Calculated properties

At the HSE06 level, V_O near an interface of HfO2/SiO2/Si(110) (within the amorphous SiO2 layer adjoining the upper (110) silicon surface, at a distance of 1.9 Å from interface 1, 2 Si in the site's first shell) (remark: one site in one model; a metastable level; a nearby site is lower; a lower state of another sort isn't counted; the defect moves or rebonds away from this site; not converged with the cell's size; this method missed its lab check; includes rebonding) shows a mass-weighted displacement ΔQ between the charge states (+2/+1) of 17.4 amu^½ Å.